First-principles data

At the RPBE ΔSCF on r2SCAN+rVV10 geometries level, a surface Ni atom (bonded to 9 Ni, and to Cl of the adsorbate; level with the adsorbate-free surface's top heavy atom; one of 3 alike) beside reacted MoO2Cl2 (split into ClMoO2 (on Ni) and Cl (on Ni)) on clean Ni(111) (1.20 nm⁻² coverage) (remark: its lab check passed, but had no case like this; its calibration, in a metal, may not carry over; other products may be lower; about the mean of a spin-split line) shows a BE(Ni 2p3/2) relative to the Fermi edge with single-line experimental calibration of 851.84 eV.